formula & symmetry & system & method & remark & result \\
\hline
cubic ErPtSb & F$\bar{4}$3m & at a temperature of 600 K & r²SCAN & - & phonon thermal conductivity 3.1 W/m·K; lattice contribution to thermal conductivity in the isotopically pure limit 3.2 W/m·K; lattice contribution to the thermal conductivity with 100 nm grains 2.4 W/m·K; thermal diffusivity of the lattice 1.8 mm²/s; C$_{V}$ 1.77 MJ/(m³ K); heat-capacity-weighted anharmonic linewidth (% of frequency) 1.8 \\
Gd5O4(SeO3)2Br3 & C2/m & at 300 K & r²SCAN & - & lattice contribution to the thermal conductivity parallel to a 1.0 W/m·K; lattice thermal conductivity along [010] 1.4 W/m·K; κ$_{lat}$ (c axis) 0.58 W/m·K \\
hexagonal CaCoOS & P6$_{3}$mc & at a temperature of 300 K & r²SCAN & - & median free path ℓ of the phonons that carry heat 26 nm; median velocity of the phonons responsible for heat conduction 2.9 km s⁻¹; median lifetime of heat-carrying phonons 8.1 ps \\
rhombohedral Mg$_{3}$MoO$_{6}$ & R3 & - & r²SCAN & signs depend on the cell's orientation & electronic part of the linear electro-optic coefficient r$_{33}$ -1.44 pm/V; electronic part of the linear electro-optic coefficient r$_{13}$ 0.47 pm/V; electronic part of the linear electro-optic coefficient r$_{51}$ 0.48 pm/V; electronic part of the linear electro-optic coefficient r$_{41}$ 0.00 pm/V; electronic part of the linear electro-optic coefficient r$_{22}$ 0.11 pm/V; electronic part of the linear electro-optic coefficient r$_{11}$ -0.27 pm/V \\
monoclinic As$_{2}$Ba$_{2}$CuO$_{8}$ & C2/m & - & r²SCAN & - & vib. free energy (50 K) 65 meV atom⁻¹; vib. free energy (100 K) 62 meV atom⁻¹; vib. free energy (200 K) 49 meV atom⁻¹; vib. free energy (298 K) 28 meV atom⁻¹; vib. free energy (600 K) -71 meV atom⁻¹; vib. free energy (1000 K) -258 meV atom⁻¹ \\
monoclinic CoS & C2/m & - & r2SCAN+rVV10 & - & mean phonon frequency ⟨ω⟩ for Co atoms 201 cm⁻¹; mean phonon frequency ⟨ω⟩ for S atoms 270 cm⁻¹ \\
rhombohedral CuF$_{6}$Ga & R$\bar{3}$ & - & r2SCAN and HSE06 & - & static k value 6.6 \\
trigonal AlF$_{6}$GaV & P312 & - & r2SCAN+U & - & max. phonon frequency 643 cm⁻¹; highest zone-centre LO frequency 643 cm⁻¹; phonon band centre 293 cm⁻¹; Debye temperature from the mean lattice vibrational frequency 561 K; max. phononic bandgap width 58 cm⁻¹; energy of zero-point lattice vibrations 54.4 meV atom⁻¹ \\
monoclinic Cd$_{2}$Na$_{4}$O$_{10}$Si$_{3}$ & C2/c & at a temperature of 300 K & r²SCAN & - & phonon thermal conductivity 2.3 W/m·K; lattice contribution to thermal conductivity in the isotopically pure limit 2.3 W/m·K; lattice contribution to the thermal conductivity with 100 nm grains 1.8 W/m·K; thermal diffusivity of the lattice 0.99 mm²/s; C$_{V}$ 2.29 MJ/(m³ K); heat-capacity-weighted anharmonic linewidth (% of frequency) 3.1 \\
ZnAlAsS & R3m & holes & r2SCAN + spin-orbit coupling & - & peak thermoelectric power factor per relaxation time at 300 K for a thermopower magnitude of 100 μV/K or more 5.1 ×10¹⁰ W/(m K² s) \\
monoclinic Bi$_{2}$O$_{2}$Se & C2/c & holes & r2SCAN + spin-orbit coupling & The undoped crystal's own electrons and holes change the coefficient by 10 μV/K or more up to 10¹⁸ per cm³ at 900 K, and the second set's often at heavier doping and lower temperature too. Those values hang on the gap, and on giving electrons and holes the same relaxation time. r2SCAN usually makes a gap too narrow. HSE06 gives these bands a gap of 1.41 eV & 900 K Seebeck coefficient when doped to 1e+18 carriers per cubic centimeter 512 μV/K; 900 K Seebeck coefficient when doped to 1e+19 carriers per cubic centimeter 602 μV/K; 900 K Seebeck coefficient when doped to 1e+20 carriers per cubic centimeter 408 μV/K; 900 K Seebeck coefficient when doped to 1e+21 carriers per cubic centimeter 212 μV/K \\
monoclinic ErP$_{2}$Se$_{6}$Tl & P2$_{1}$ & - & r2SCAN+rVV10 and r2SCAN & - & dimensionless Fröhlich coupling strength for electrons 2.03; electron polaron binding energy E$_{p}$ 32 meV; polaron effective mass m*$_{p}$ (electron) 2.2 m₀; hole Fröhlich parameter α$_{h}$ 1.58; E$_{bind}$ of the hole polaron 25 meV; hole-polaron mass m$_{pol}$ 1.2 m₀ \\
tetragonal Bi$_{2}$Cu$_{2}$O$_{2}$SSe & P4mm & - & r²SCAN & - & average LO phonon energy 30 meV \\
In7AlSb8 & F-43m & holes & HSE06 + spin-orbit coupling & - & largest ratio of power factor to scattering time at 300 K 4.5 ×10¹⁰ W/(m K² s); largest ratio of power factor to scattering time at 600 K 13 ×10¹⁰ W/(m K² s); largest ratio of power factor to scattering time at 900 K 25 ×10¹⁰ W/(m K² s) \\
hexagonal Ba$_{5}$FMn$_{3}$O$_{12}$ & P6$_{3}$/m & - & r2SCAN+U and HSE06 & - & max. polar LO freq. 853 cm⁻¹ \\
tetragonal AlCuGa$_{4}$Te$_{8}$ & P$\bar{4}$2m & - & r2SCAN+rVV10 & without LO-TO splitting & ω$_{max}$(Γ) 319 cm⁻¹ \\